DFT results

At the transition-state theory on r2SCAN+rVV10 level, the reaction Hf(MeCp)2Me2 → Hf(MeCp)2Me* + Me* (Hf(MeCp)2Me2 = dimethylbis(methylcyclopentadienyl)hafnium) at a full inhibitor layer of butanethiol (bound by BuSH → C4H9S* + ½ H2; 6.1 per nm²) on bare copper(111) (1.48 nm² supercell, gas pressure 10 Pa) (remark: not checked against measurements; a higher saddle may lie on the way; a surface atom is drawn up, over an unknown barrier; from a constrained structure, not a true saddle; the top may be a constrained point on the way into the layer; with estimated vibrations) shows an Arrhenius activation energy of the reaction from the adsorbed state at 250 °C of 3.81 eV, a log10(ν / s⁻¹) of the reaction out of the adsorbed state at 250 °C of 12.2, a log10(k/s⁻¹) from the adsorbed state at 250 °C of -24.5 and a log10 of the forward rate per site in s⁻¹ at 250 °C, ignoring the reverse reaction of -35.4.